| crystal | space group | functional | ε_1 at 633 nm | imaginary part of the relative permittivity at 633 nm |
|---|---|---|---|---|
| Ca3Zn2Si2 | C2/m | r²SCAN | 6.9 | 20 |
| Ca3Cu4Ga2 | C2/m | r²SCAN | -8.0 | 11 |
| 3R graphite (C) | - | r2SCAN+rVV10 | 4.6 | 5.8 |
| AgNb2Te4 | Pm | r2SCAN+rVV10 | 8.7 | 8.0 |
| ScPd3Ga | Cmcm | r²SCAN | 0.90 | 13 |
| Sn4Bi2Sb | R-3m | r2SCAN+rVV10 | -41 | 16 |
| CaMgAu | P-62m | r²SCAN | -13 | 12 |
| HfZrNiAs | P21/m | r²SCAN | 2.9 | 15 |
| Pd6GaSb2 | P-62m | r²SCAN | -1.2 | 28 |
| CuAu5Zn6 | Immm | r²SCAN | -12 | 10 |
| ScZrN2 | P4/mmm | r²SCAN | -4.8 | 0.92 |
| ZrMoAl | Imma | r²SCAN | -5.1 | 23 |